crystal	symmetry	system	functional	DOS within ~0.4 eV of EF [states/eV per atom]
W₃TaS₂Se₆	No. 6	neutral antisite tungsten on the selenium sublattice (W_{Se}) (site 5 of 6), periodic cell with 24 atoms	rev-vdW-DF2	0.432
beta-ZrSi	-	silicon-site gallium (Ga_{Si}), 1 of 12 replaced	HSE06 hybrid DFT	0.244